Calculated properties

Q: What does PBE give for K3Ba in #225?
A: The lowest optical-branch frequency at the BZ center (negative for an imaginary mode) is 56.92 cm-1.

Q: What does LDA give for SnSbBr in #156?
A: The lowest optical-branch frequency at the BZ center (negative for an imaginary mode) is 49.30 cm-1.

Q: What does r2SCAN give for Hf2CaBaO6 in #38?
A: The lowest optical-branch frequency at the BZ center (negative for an imaginary mode) is -85.34 cm-1, the relative permittivity εr (electronic contribution, averaged over directions) is 4.148 and the long-wavelength refractive index n∞ averaged over polarisation directions is 2.037.

Task: estimate the PET-MAD-S 1.6 (machine-learned potential) result for SnCuAu2 in #99.
Answer: lowest optical-branch frequency at the BZ center (negative for an imaginary mode) 41.42 cm-1

Q: What does PBE give for cubic Rb2SiF6 in Fm-3m (+1% uniaxial strain along [001])?
A: The lowest optical-branch frequency at the BZ center (negative for an imaginary mode) is 48.84 cm-1, the relative permittivity εr (electronic contribution, averaged over directions) is 1.874, the long-wavelength refractive index n∞ averaged over polarisation directions is 1.369 and the birefringence (ne − no) is 0.001.
Experiment gives unstrained Rb2SiF6 (Fm-3m) a refractive index of 1.3534 (at 589 nm).

Q: What does PBEsol give for GaBP2 in #156?
A: The lowest optical-branch frequency at the BZ center (negative for an imaginary mode) is 114.4 cm-1.

Q: What does PBEsol give for AgAu in #123?
A: The lowest optical-branch frequency at the BZ center (negative for an imaginary mode) is 102.2 cm-1.

Task: estimate the WC result for PdNa2I6 in #225.
Answer: lowest optical-branch frequency at the BZ center (negative for an imaginary mode) -49.56 cm-1